Calculated properties

Formula  Space group  Theory  Remark  net spin moment [μ_B/atom]
K₂PtSb₂  Cmcm  r²SCAN+rVV10  the magnetic order is undecided  0.1
Rh₃InGeSe₂  R3̄m  r²SCAN  -  0.0
PdSeO₃  C2/m  r²SCAN+rVV10  -  0.0
NaCaScBr6  P312  r²SCAN+rVV10  -  0.0
LaPt₂Cd₃  P6/mmm  r²SCAN  -  0.0
Li₂LaI₃  R3̄m  r²SCAN  the magnetic order is undecided  0.0
BiCd₄O(BO₃)₃  Cm  HSE  -  0.0
CaCrN2  I-42d  r²SCAN  -  0.5
SrBiS2Br  Pnma  r²SCAN+rVV10  -  0.0
FeGa2S4  P-3m1  r²SCAN  -  0.0
CaCuH₃  Pm3̄m  GGA-PBEsol  -  0.0
LiPdGa  Pnma  r²SCAN  -  0.0